Computed values

Q: What does r2SCAN meta-GGA give for the (11-20) surface of Sc2C (R-3m) (13.2 Å film)?
A: The E_vac − EF is 2.79 eV.

Task: estimate the r2SCAN meta-GGA result for the (11-20) surface of Sc2BiS (R-3m) (7.6 Å film).
Answer: E_vac − EF 3.79 eV

Task: estimate the PBEsol+D4 result for the (100) surface plane of Al4 Ca1 (I4/mmm) (8.6 Å film).
Answer: E_vac − EF 3.96 eV

Task: estimate the BEEF-vdW result for the (110) surface plane of Co1 Mg1 Ru1 Si1 (F-43m) (12.3 Å film).
Answer: E_vac − EF 4.44 eV

Task: estimate the DFT (PBEsol) result for a (010) film of In1 Pt5 (about 12 Å thick, with Ni for the outermost Pt).
Answer: E_vac − EF 4.75 eV

Task: estimate the vdW-DF result for the (100) surface plane of Mn1 Pt2 Sc1 (I4/mmm) (8.2 Å film).
Answer: E_vac − EF 3.71 eV

Q: What does HSE06 hybrid DFT give for the (101) surface of Ti3FeRh2 (P4/mmm) (5.6 Å film)?
A: The E_vac − EF is 3.49 eV.

Task: estimate the HSE06 hybrid DFT result for the (100) surface plane of C6 Ti1 Zr5 (C2/m) (20.8 Å film) (remark: doubtful).
Answer: E_vac − EF 4.16 eV

Q: What does r²SCAN+SOC give for the (10-11) surface plane of Mo2 Nb3 W2 (R-3m) (7.7 Å film)?
A: The E_vac − EF is 4.15 eV.

Task: estimate the vdW-DF2 result for the (100) surface plane of Co1 Ge1 Zr1 (P4/nmm) (13.3 Å film).
Answer: E_vac − EF 4.13 eV

Q: What does r2SCAN meta-GGA give for the (001) surface plane of Rh3 W1 (Pmmn) (14.2 Å film)?
A: The E_vac − EF is 4.94 eV.

Q: What does BLYP give for the (11-20) surface plane of C2 In1 Nb4 Ni1 (P-6m2) (4.7 Å film)?
A: The E_vac − EF is 3.28 eV.

Task: estimate the vdW-DF2 result for the (110) surface plane of Ga1 Rh2 Ta1 (P4/mmm) (8.1 Å film).
Answer: E_vac − EF 4.79 eV

Q: What does r²SCAN+SOC give for the (010) surface plane of Sb1 Ti5 (Cmmm) (13.0 Å film)?
A: The E_vac − EF is 4.42 eV.

Q: What does HSE06 hybrid DFT give for the (010) surface of CaAgGe2 (P21/m) (4.2 Å film)?
A: The E_vac − EF is 4.10 eV.

Task: estimate the DFT (PBEsol) result for the (110) surface plane of C3 Hf1 Zr2 (I4/mmm) (9.3 Å film).
Answer: E_vac − EF 4.05 eV